Simulation summary

At the BEEF-vdW level, B2CrV [Amm2, orthorhombic] (superlattice period 1 + 1) shows a theoretical bandgap energy of 0.00 eV.
According to HSE06 hybrid DFT, As2Hg4Sr [R-3m, rhombohedral] has a theoretical bandgap energy of 0.00 eV.
According to AM05, Co2Si2Zr [I4/mmm, tetragonal] has a theoretical bandgap energy of 0.00 eV.
According to HSE06 hybrid DFT, CuAgIn2Te4 [Pm] (1 + 1 superlattice) has a theoretical bandgap energy of 0.16 eV.
According to HSE06 hybrid DFT, Cu2InAlS2TeSe [P1] (3 + 3 superlattice) has a theoretical bandgap energy of 1.67 eV.
At the HSE06 hybrid DFT level, CHf2 [P-3m1, trigonal] shows a theoretical bandgap energy of 0.00 eV.
At the HSE06 hybrid DFT level, Hg3SSeTe2Zn [P3m1, trigonal] (superlattice period 2 + 2) shows a theoretical bandgap energy of 0.00 eV.
At the HSEsol level, Pb3SSeSn3Te4 [Pm, monoclinic] (superlattice period 1 + 1) shows a theoretical bandgap energy of 0.30 eV.
According to DFT-LDA, a 2D slab of AsNi2Se2 (180°-twisted bilayer, Se-on-Se stacking) has a theoretical bandgap energy of 0.00 eV.
According to HSE06 hybrid DFT, Fe4MnCoPt4Ni2 [P4mm] (2 + 2 superlattice) has a theoretical bandgap energy of 0.00 eV.
At the AM05 level, B2MoRe [I-4m2, tetragonal] (superlattice period 1 + 1) shows a theoretical bandgap energy of 0.00 eV.
In experiments on KBr (Fm-3m), the band gap is 7.4 eV (rock salt, mostly low-temperature values). At the GW (G0W0@PBE) level, rock-salt potassium bromide shows a theoretical bandgap energy of 7.15 eV.